compound & system & method & remark & Bader charge of Ta (ground state) [e] & Bader charge of Ta (with the core hole, counting its charge) [e] \\
\hline
clean Ta(110) surface & surface Ta atom (bonded to H and 10 Ta, and to C of the adsorbate; 0.1 Å above the adsorbate-free surface's top heavy atom; one of 3 alike) beside the adsorbed product of the step Et* → CH2=CH2* + H* (earlier: Et is adsorbed alone), surface coverage 0.81 nm⁻² & r²SCAN on r²SCAN+rVV10 geometries & the product may have lower forms & 0.29 & -0.41 \\